Computed values

crystal & space group & system & method & remark & result \\
\hline
Hf3Ta2S5Se5 & P3m1 & I substituting for S (site 1 of 5), 1 in 15 & r2SCAN meta-GGA & doubtful: it includes the strain energy of another functional's geometry & substitution energy E_sub 0.53 eV \\
ZrRhCuSi2 & I-4m2, tetragonal & - & PET-MAD-S 1.6 (machine-learned potential) & - & volume per atom 14.7 Å³/atom \\
Cu2ZrS3(110) & C2/m, monoclinic & 10.9 Å film & DFT (PBEsol) & - & electron affinity χ 4.73 eV \\
MgLaCu2Si2 & C2/m, monoclinic & neutral Mg vacancy (V(Mg)), 24-atom cell, from the pure elements & r2SCAN meta-GGA & - & E_f 1.91 eV \\